First-principles data

Crystal & Space group & System & Method & Result \\
\hline
strontium osmium antimonide SrOs2Sb2 & I4/mmm & spin-unpolarized & r2SCAN & enthalpy of formation -0.1 eV atom⁻¹ \\
lithium gallium fluoride LiGaF4 & C222_1 & - & PBE & ρ 1.90 g/cm3; energy relative to competing phases 39 meV/atom; E_coh 4.17 eV atom⁻¹ \\
Li-Pt compound LiPt2 & P6_3/mmc & - & r2SCAN & largest local moment 0.17 μ_B; Js 0.06 T; magnitude of the spin polarization at the Fermi level 15 %; energetic preference for ferromagnetism over the lowest-lying alternative ordering 1 meV per magnetic atom \\
rhodium oxyhydroxide & Pnnm & - & r2SCAN+D4 & enthalpy of formation -1.0 eV atom⁻¹ \\